## Mo$_{2}$RuIrO$_{8}$ (P2/m)
MS2 results
remark: doubtful: it includes the strain energy of another functional's geometry
energy of mixing from Ru3IrO8 and Mo3IrO8 in the P2/m structure: 2.366 meV/atom